DFT results

formula	symmetry	method	result
Nb4B	#63	r²SCAN	energy of formation -0.20 eV/atom
MoFe12Bi11CsO38	#44	r²SCAN+rVV10	largest atomic moment 3.69 μB; magnetisation 0.00 T; lead of parallel spins over the best other order -261 meV per magnetic atom
Ni2Mo3N6	P63/mcm	r²SCAN	bulk modulus 234 GPa
Al3Pt2V	#166	r²SCAN	energy of formation -0.92 eV/atom